Simulation summary

the study of a defect in DD-RSH-CAM (with r2SCAN+rVV10's lattice and size correction) run on SnHgAg2Te3S (No. 8), tin-on-mercury antisite defect finished: defect's donor level by DD-RSH-CAM, below the conduction-band bottom = 0.45 eV, defect's deepest level by DD-RSH-CAM, from the nearer band edge = 0.25 eV